HSE06 hybrid DFT predicts that cubic LiRbTe (space group F-43m, cubic) has a ρ of 3.061 g/cm³, a mean distance to the closest neighbouring atom of 3.384 Å, a lattice parameter a of 7.815 Å and a Li-site bond length averaged over the 4 nearest neighbours of 3.384 Å. r2SCAN meta-GGA gives orthorhombic IrSn (space group Pnma, orthorhombic) (using the IrGe cell parameters) a mean distance to the closest neighbouring atom of 2.527 Å and a Sn-site bond length averaged over the 6 nearest neighbours of 2.551 Å. DFT (PBEsol) gives monoclinic Na3SSe3Ta (space group Cm, monoclinic) a directionally averaged hole effective mass (harmonic mean) of 1.817 m_e, a modulus of rigidity (Hill average) of 4.18 GPa, an isotropic Young's modulus in the Voigt–Reuss–Hill (VRH) scheme of 11.73 GPa, a highest zone-center phonon frequency of the computed cell of 411.4 cm^-1, a ΔE_mix vs. I-42m Na3TaS4 and I-42m Na3TaSe4 of -0.491 meV/atom and a Poisson's ratio from the Hill-averaged bulk and shear moduli of 0.405. r2SCAN meta-GGA predicts that monoclinic Re3Ta (space group P2/m, monoclinic) has a mean atomic volume of 15 Å³/atom. DFT (PBEsol) predicts that Zn3SnS4 (space group I-42m) has a lowest ω_opt(Γ) (< 0 if imaginary) of 49.64 cm^-1, a one-third of the trace of the high-frequency dielectric tensor of 7.478 and an orientationally averaged refractive index in the long-wavelength limit of 2.735. r2SCAN meta-GGA predicts that orthorhombic Al2O4Sr (space group Pnma, orthorhombic) has a maximum distance from Sr to its first-shell neighbors of 2.594 Å. DFT-LDA gives orthorhombic Al2Ga3InP6 (space group Pmm2, orthorhombic) a directionally averaged hole effective mass (harmonic mean) of 0.367 m_e. HSE06 hybrid DFT gives Ba3Ti2O7 (space group Fmm2) (at 2.5 GPa) a calculated minimum direct band gap of 3.604 eV. MEAM (force field) gives orthorhombic MoPt2 (space group Immm, orthorhombic) (uniaxial strain ε = -1% along [010]) a lowest ω_opt(Γ) (< 0 if imaginary) of 89.78 cm^-1. DD-RSH-CAM predicts that tetragonal AgC2K (space group P4/mmm, tetragonal) has a calculated bandgap energy of 4.7 eV. PET-OMat-S (machine-learned potential) predicts that orthorhombic CoLaY (space group Immm, orthorhombic) (under 4 GPa pressure) has a mean atomic volume of 24 Å³/atom. MVS gives MgSiO3 (space group R3c) an electron effective mass of 0.43 m_e. r2SCAN meta-GGA predicts that hexagonal CoRuTa (space group P63/mmc, hexagonal) has a mean atomic volume of 14 Å³/atom. vdW-DF3-opt2 predicts that orthorhombic Cu2Se3Si (space group Cmc21, orthorhombic) has a mean atomic volume of 21 Å³/atom. r²SCAN+rVV10 predicts that rhombohedral Bi2S2SnTe2 (space group R3m, rhombohedral) has a mean atomic volume of 30 Å³/atom. HSE12s+SOC predicts that tetragonal Mo5V3 (space group P4/mmm, tetragonal) (under 8 GPa pressure) (remark: doubtful: the average over energy may be far from the value at the Fermi level itself, and can even change the other way) has an electronic DOS in a window of about ±0.2 eV centered on the Fermi energy of 0.461 states/eV per atom. r2SCAN meta-GGA predicts that monoclinic AsBe2P3Si2 (space group C2, monoclinic) has a Be-site bond length averaged over the 4 nearest neighbours of 2.197 Å. WC gives rhombohedral F3K (space group R-3m, rhombohedral) a calculated minimum direct band gap of 2.331 eV. r2SCAN meta-GGA predicts that tetragonal ordered Al0.5In0.5O (space group I4mm, tetragonal) has a ΔHf of -2.1 eV/atom. HSE06 hybrid DFT gives tetragonal AlPt2SrZn (space group I-4m2, tetragonal) a ΔHf of -0.9 eV/atom. DFT (PBEsol) predicts that tetragonal K2Na4Rb2S3Se (space group I4mm, tetragonal) has a modulus of rigidity (Hill average) of 12.20 GPa, an isotropic Young's modulus in the Voigt–Reuss–Hill (VRH) scheme of 31.25 GPa, a highest zone-center phonon frequency of the computed cell of 232.2 cm^-1, a ΔE_mix vs. P4mm RbKNa2Se2 and P4mm RbKNa2S2 of 3.936 meV/atom, a Poisson's ratio from the Hill-averaged bulk and shear moduli of 0.281 and a longitudinal sound velocity vl (polycrystalline) of 3.901 km/s. DFT (PBEsol) predicts that orthorhombic Cd3HgS2Se2 (space group Pmm2, orthorhombic) has a modulus of rigidity (Hill average) of 15.93 GPa, an isotropic Young's modulus in the Voigt–Reuss–Hill (VRH) scheme of 43.67 GPa, a Poisson's ratio from the Hill-averaged bulk and shear moduli of 0.371, a longitudinal sound velocity vl (polycrystalline) of 3.610 km/s, a S-wave velocity of the polycrystalline material of 1.637 km/s and a θD^el of 184.2 K. SevenNet-0 (machine-learned potential) gives hexagonal LaPPt (space group P63/mmc, hexagonal) a ΔHf of -1.4 eV/atom. DFT (PBEsol) predicts that CaGeTe2 (space group P4/mmm) (remark: doubtful) has a one-third of the trace of the high-frequency dielectric tensor of 31.07 and an orientationally averaged refractive index in the long-wavelength limit of 5.574. HSE06 hybrid DFT gives InGa3P3Sb (space group P3m1) (-0.8% biaxial strain in the (11-20) plane) a calculated minimum direct band gap of 0.304 eV, an energy relative to the unstrained structure of 1.556 meV/atom and an avg. in-plane stress (+ = tension) of -1.300 GPa. DFT-LDA predicts that orthorhombic AsCdP (space group I212121, orthorhombic) has a calculated bandgap energy of 0.4 eV. HSE06 hybrid DFT predicts that trigonal Se3TaTeW (space group P3m1, trigonal) (+3% (0001) biaxial strain) has a calculated bandgap energy of 0.0 eV. DFT (PBEsol) gives tetragonal Cl2O2Sr2Zn (space group I4/mmm, tetragonal) an electron effective mass of 0.37 m_e. CAM-B3LYP+SOC predicts that tetragonal SSe2Sn5Te2 (space group I4mm, tetragonal) (using the Pb5SSe2Te2 cell parameters) has a calculated bandgap energy of 2.6 eV. PET-OMat-S+D3(BJ) (machine-learned potential) gives tetragonal ordered In0.2Ga0.8Sb (space group I-4m2, tetragonal) an incompressibility of 48 GPa. DFT-LDA predicts that rhombohedral BiLi2O6Ta (space group R3, rhombohedral) (+1% (0001) biaxial strain) has a calculated bandgap energy of 1.5 eV. BEEF-vdW predicts that Hf2WB2 (space group P4/mbm) (on the lattice of Ta2WB2) has an electronic DOS in a window of about ±0.2 eV centered on the Fermi energy of 0.428 states/eV per atom.